wurtzite GaP was studied in BLYP, where its Debye temperature derived from elastic moduli equals 420.3 K. As measured, GaP (sphalerite, F-43m) has a Debye temperature of 446 K.
ScAl₂BN₄ in Pm was studied in PBEsol, where its calculated energy band gap equals 3.10 eV.
Within MACE-MPA-0+D3(BJ) (machine-learned potential), Ga₂SeS in P6̄m2 (ε_[11̄00] = -0.8%, uniaxial) is found to have an E_strained − E_unstrained of 0.446 meV per atom and a stress along the uniaxial loading direction (positive for tension) of -0.761 GPa.
Within PBEsol, YSc2AlN4 in C2 is found to have a relative energy E_rel (reference: Pmm2 ordering) of -36.88 meV per atom.